Sr6SnGeO2 (space group Fm-3m) by r²SCAN (remark: doubtful: the cell and its end members may not have kept one structure) → energy of mixing from Sr3SnO and Sr3GeO in the Pm-3m structure 3.772 meV/atom